DFT results

In/Mo(110) (single adatom) / r2SCAN+rVV10 / distance to the nearest Mo atom (at its lowest site): 2.78 Å / height above the clean surface's outermost atom (at its lowest site): 2.23 Å / Bader charge (at its lowest site): 0.03 e / magnitude of its Hirshfeld spin moment (at its lowest site): 0.00 μB
cubic magnesium monoxide (MgO) (Fm3̄m), O knock-on, one simulation of a primary knock-on atom with 6 bonds to magnesium, 0 K cell of 184 atoms, launched with 67.5 eV roughly 3° off [111] and 53° from head-on toward a bonded neighbor, launch line passing 0.2 Å from the magnesium atom 3.6 Å ahead / r2SCAN molecular dynamics / potential energy over the perfect crystal's (at 313.99 fs): 21.45 eV
Sb substituting for Si at the coincidence interface of tetragonal MoSi2(110) with Si-terminated 3C-SiC(111), 1 solute per 0.71 nm², 4:9 surface unit cell match, twist angle 0.1°, SiC strain -2% and -2.3% / RPBE (remark: the same calculation in r2SCAN missed its lab check; an idealized interface, with no sites tried inside the SiC) / Rice-Wang change in the work of separation per solute atom (negative if embrittling) (solute on the MoSi2 fracture surface): -1.44 eV
trifluoroacetylacetone (enol) adsorbed on bare Co(0001), coverage 1.19 × 10¹⁴ cm⁻², molecular state / r2SCAN+rVV10 (remark: this method missed its lab check) / adsorption energy (negative if bound): -1.65 eV
antipolar Pbca-ZrO₂ with 3.12% of the host cations replaced by magnesium and 1.56% of the oxygen sites left vacant to compensate, epitaxial constraint: polar phase (001), biaxial strain -1%, orientation of lowest energy for this phase, 1 SQS, Zr₃₁MgO₆₃ / r2SCAN+rVV10 (remark: not checked against measurements) / shortest edge of the pseudocubic cell: 5.008 Å / middle edge of the pseudocubic cell: 5.118 Å / longest edge of the pseudocubic cell: 5.209 Å
amorphous InGaZnO₄ quenched at 3 K/ps, O atom (bonded to 2 In and 1 Ga; 2.57 Å from the defect) at interstitial H (charge +1; as a hydroxyl; nearest metals Zn at 2.4 Å, In at 2.6 Å, In at 2.7 Å, Zn at 2.9 Å and Zn at 3.0 Å) / LAK on r2SCAN geometries (remark: such values missed their lab check; a learned potential made the glass) / quadrupole coupling C_Q of ¹⁷O: 5.47 MHz
aqueous-phase reaction between HF and Ti(OH)₃(OTi(OH)₃) producing TiF(OH)₃ and Ti(OH)₄, 1 M undissociated species in pure water, implicit solvent only / ωB97M-V/SMD//B3LYP-D4 (remark: checked against only a few measurements; the continuum hydrates HF too weakly) / Gibbs energy of reaction at 25 °C: -37.7 kJ/mol / electronic energy of reaction: -18.0 kJ/mol
low quartz (silicon(IV) oxide), nitrogen-phosphorus pair (N_O–P_Si), charge -1, spin 1/2, about C1 symmetry, nucleus: O with 1 Si at 1.60 Å and 1 P at 1.79 Å, 1.79 Å from the atom with the most spin / PBEsol on HSE06 geometries (remark: this charge is never the stable one) / isotropic ¹⁷O hyperfine coupling a: -110 MHz / axial ¹⁷O hyperfine coupling b (A∥ = a + 2b): -29.8 MHz / quadrupole coupling eQVzz/h of ¹⁷O: -5.07 MHz / net spin on the atom (in its Voronoi cell): 0.190 electrons
amorphous InGaZnO_x (In/Ga/Zn molar ratio 4/2/3), O atom (bonded to 1 In, 1 Ga and 1 Zn; 1.86 Å from the defect) at interstitial H (charge -1; as a hydroxyl; nearest metals Ga at 2.3 Å, Zn at 2.5 Å, Zn at 2.5 Å, Zn at 2.5 Å and Ga at 2.6 Å) / HSE06 on r2SCAN geometries (remark: such values missed their lab check; a learned potential made the glass; it may ionize in a larger cell; metals trap two of the electrons, and in HSE06 such forms are almost never as stable as charge +1) / quadrupole coupling C_Q of ¹⁷O: -3.42 MHz
gaseous WOBr⁻, triplet, anion of: bromooxotungsten / ωB97X-D3(BJ) (remark: a ground state's spin is unsure) / Hirshfeld charge on the W atom: -0.16 e / Hirshfeld charge on the O atom: -0.45 e / Hirshfeld charge on the Br atom: -0.39 e / Hirshfeld spin population on the W atom: 2.04 / Hirshfeld spin population on the O atom: -0.06 / Hirshfeld spin population on the Br atom: 0.02
bare Ru(0001) surface, N atom (bonded to 2 C and Si, and to Ru of the surface) of intact adsorbed SiMe3(NEt2), coverage = 0.99/nm2 / PBEsol ΔSCF on r2SCAN+rVV10 geometries (remark: its lab check passed, but had no case like this) / core-level N 1s binding energy (from the Fermi level, calibrated to one measured line): 399.14 eV
NH₂/H-terminated Si(100)-(2×1) (one of each per dimer, all NH₂ on the same side of the dimer row), surface N atom (bonded to 2 H and Si, and to Mo of the adsorbate; 0.1 Å below the adsorbate-free surface's top heavy atom; N-Si 1.80 Å, N-adsorbate Mo 2.35 Å) beside intact adsorbed MoO2Cl2, coverage = 0.85/nm2 / HSE06 ΔSCF on r2SCAN+rVV10 geometries (remark: its lab check passed, but had no case like this; at best metastable, as a reacted form is lower) / core-level N 1s binding energy (from the vacuum level of the adsorbate-free surface, calibrated to one measured line): 403.20 eV
amorphous Ga-Zn oxide (Ga:Zn = 1:5), Zn atom (bonded to 4 O at 1.88 to 2.09 Å), defect-free, quenched sample 1 / r2SCAN (remark: such values missed their lab check; a learned potential made the glass) / quadrupole coupling C_Q of ⁶⁷Zn: -24.6 MHz / field-gradient asymmetry η: 0.29
MoH* → Mo* + H* on hexagonal MoSi₂(101̄1) (Si-terminated) / optB88-vdW//rev-vdW-DF2 (remark: the same calculation in rev-vdW-DF2 missed its lab check; the barrier may be too low, as DFT didn't follow the whole path) / activation barrier from the adsorbed reactant: 0.47 eV
single Cd atom on free-standing monolayer 1H-WSe₂ with a single W vacancy / HSE06+rVV10 on r2SCAN+rVV10 geometries (remark: the same calculation in r2SCAN+rVV10 missed its lab check) / binding energy (at its deepest site, against the free atom, positive if bound): 2.80 eV / energy relative to an adatom on the pristine sheet (at its deepest site): -2.56 eV
pristine W(110), MoF6 adsorbed on a full inhibitor layer of acetylacetone (enol) (bound by Hacac → C5H7O2* + ½ H2; 2.7 per nm²), slab cell with a surface area of 1.48 nm² / optB88-vdW//r2SCAN+rVV10 (remark: not checked against measurements; it binds more strongly between the inhibitors; the adsorbed precursor is ionized, so this holds only at about one per cell) / molecular adsorption energy (negative if bound): -1.37 eV